According to r2SCAN, the substitutional Mn-F pair (both on Cu sites) in Cu (Fm-3m) (108-site supercell, 4.00 Å apart, on lattice sites 3.57 Å apart, sharing no host neighbours) has a shortest F-Cu distance of 2.22 Å and a displacement of F off the lattice site of 0.44 Å.